{"compound": "amorphous Ga2O3", "system": "Ga atom (bonded to 4 O; 3.67 Å from the defect) at an O vacancy (charge +2; the missing O was bonded to 3 Ga; nearest metals Ga at 2.1 Å, Ga at 2.1 Å, Ga at 2.2 Å, Ga at 3.1 Å and Ga at 3.1 Å)", "method": "r2SCAN", "remark": "such values missed their lab check; a learned potential made the glass", "⁷¹Ga quadrupolar coupling constant C_Q [MHz]": -24.8, "quadrupolar asymmetry parameter ηQ": 0.71}